Calculated properties

RPBE predicts that Ge impurity at the bcc-Mo Σ11(113)[1-10] STGB (one segregated atom for every 0.99 nm² of boundary) (remark: only its sign in r2SCAN was checked against measurements) has a Rice-Wang strengthening energy per solute atom (positive = strengthening, negative = embrittling), solute in its most stable site on either fracture surface of -1.06 eV.

rev-vdW-DF2//r²SCAN+rVV10 gives the etch step (*O)SiF(CH3)2 + HF(g) + H2O(g) → *OH + H2O(g) + SiF2(CH3)2(g) (HF breaking the last Si-O back bond, with H2O as the proton's relay) on α-cristobalite SiO2(101) with 4.9 single silanols per nm² (1.63 nm² cell) (remark: not checked against measurements) a total binding energy of the two coadsorbed reactants relative to the free molecules and surface (negative if bound) of -1.31 eV, an energy of reaction for infinitely separated reactants and products of -0.05 eV, a reaction energy from separated reactants to adsorbed products of -1.19 eV and an energy required to desorb both gaseous products of 1.13 eV.

HSE06 predicts that O on N's site next to Zr on Al's site in wurtzite AlN (P63mc) (in its lowest form at each charge) (remark: the spin is unsure; not checked against measurements) has a donor level (+1/0) above Ev of 4.43 eV, a rate of change with pressure of ET − EV for the (+1/0) level of 5 meV/GPa and a d[EC − ε(+1/0)]/dP of 38 meV/GPa.

r2SCAN predicts that a Ga atom (bonded to 4 O; 3.55 Å from the defect) (the lower in coupling of 2 such) at interstitial H (charge +1; as a hydroxyl; nearest metals Zn at 2.4 Å, Ga at 2.4 Å, Zn at 2.4 Å, Ga at 2.6 Å and Zn at 3.0 Å) in amorphous Ga-Zn oxide (Ga:Zn = 1:1) (remark: such values missed their lab check; a learned potential made the glass) has a ⁷¹Ga quadrupole coupling constant (C_Q) of -8.8 MHz and a quadrupolar asymmetry of 0.37.

r²SCAN ΔSCF on r²SCAN+rVV10 geometries predicts that a Si atom (in Cl5Si2; bonded to 2 Cl and Si, and to Ge of the surface) of reacted Si2Cl6 (split into Cl5Si2 (on Ge) and Cl (on Si)) on buckled-dimer Si0.5Ge0.5(100)p(2×2) surface without adsorbates (adsorption density 0.82 nm⁻²) (remark: its lab check passed, but had no case like this; one random arrangement of the alloy; other products may be lower) has an EB(Si 2p3/2) (adsorbate-free surface E_vac = 0, calibrated to one experimental line) of 106.68 eV, a Si 2p3/2 BE shift from the substrate signal of 2.47 eV, an initial-state part of BE(Si 2p3/2) − BE(substrate Si 2p3/2) of 1.75 eV and a Si 2p3/2 XPS shift due to final-state effects, measured from the substrate's own peak of 0.72 eV.

HISS gives N on O's site in bixbyite In2O3 (Ia-3) (net spin 2 μB at charge +3 and 1 μB at charge +2) (remark: such values missed their lab check) a structural relaxation energy of the q = +3 state from the atomic positions of the q = +2 state of 1.45 eV, a Huang-Rhys parameter for charge state +3, from the relaxed geometry of charge state +2 of 48, a ħω_eff, charge state q = +3, along the +3/+2 configuration coordinate of 28 meV, a structural relaxation energy of the q = +2 state from the atomic positions of the q = +3 state of 1.54 eV, a Huang-Rhys parameter for charge state +2, from the relaxed geometry of charge state +3 of 47 and a ħω_eff, charge state q = +2, along the +3/+2 configuration coordinate of 30 meV.

r2SCAN gives Pt_i in cubic Sc2O3 (remark: the guest may have taken a host atom's site) a platinum Bader net charge at a total defect charge of -2 of -0.97 e.

ωB97M-V//ωB97X-D3(BJ) gives the protonolysis reaction SiH(CH3)3(g) + PH3(g) → CH3Si(CH3)2PH2(g) + H2(g) a ΔHr(T = 298 K) of -8.2 kJ/mol, a reaction Gibbs energy ΔrG at 100 °C and 1 bar of -0.7 kJ/mol, a reaction Gibbs energy ΔrG at 200 °C and 1 bar of 0.8 kJ/mol, a reaction Gibbs energy ΔrG at 300 °C and 1 bar of 1.9 kJ/mol and a reaction Gibbs energy ΔrG at 400 °C and 1 bar of 2.7 kJ/mol.